r2SCAN+rVV10 gives EuTe2 [P4/nmm] (remark: metallic, and in good metals electrons carry most of the heat) an average sound velocity v$_m$ of 1.90 km s⁻¹, a max. P-wave velocity V$_P$ over all directions of 4.00 km s⁻¹, a minimum sound velocity over all directions of 1.43 km s⁻¹, a polycrystalline acoustic impedance of 23.6 MRayl and a Cahill's glass limit of the phonon thermal conductivity at 300 K of 0.37 W/mK.